Calculated properties

5-cation-layer rutile (P42/mnm) TiO2(101) slab in vacuum, pristine surface by one-shot HSE06 on r²SCAN+rVV10 orbitals and geometries (remark: not checked against measurements; one-shot gaps come out too wide in this compound; the k-mesh can miss a band edge) → electron affinity (from the bulk band edge, mean of both faces) 3.67 eV
free-standing (001) slab of monoclinic (P21/c) ZrO2 with 6 cation layers, after adsorption of 1 H2O per 27 Å² on each of the two surfaces by one-shot HSE06 on r²SCAN+rVV10 orbitals and geometries (remark: not checked against measurements; sensitive to the arrangement of H; the k-mesh can miss a band edge) → electron affinity (from the bulk band edge, mean of both faces) 2.49 eV
polar o-phase (Pca21) HfO2 (010) film with 2 layers of metal ions and vacuum on both sides, polar axis ∥ c, adsorbate-free by HSE06 on r²SCAN+rVV10 geometries (remark: not checked against measurements; the k-mesh can miss a band edge) → electron affinity (from the bulk band edge, mean of both faces) 2.09 eV
free-standing (010) slab of monoclinic (P21/c) Hf0.5Zr0.5O2 with 6 cation layers, alternating Hf/Zr planes, 2 extra O in peroxide form per face per 27 Å² cell by r²SCAN+rVV10 (remark: not checked against measurements; the k-mesh can miss a band edge) → electron affinity (from the bulk band edge, mean of both faces) 3.91 eV
(11-20) slab in vacuum with 10 cation layers cleaved from bulk wurtzite ZnO (space group P6_3mc), after adsorption of 2 H2O per 29 Å² on each of the two surfaces by one-shot HSE06 on r²SCAN+rVV10 orbitals and geometries (remark: not checked against measurements; sensitive to the arrangement of H; the k-mesh can miss a band edge) → electron affinity (from the bulk band edge, face with the higher vacuum level) 4.18 eV, electron affinity (from the bulk band edge, face with the lower vacuum level) 4.15 eV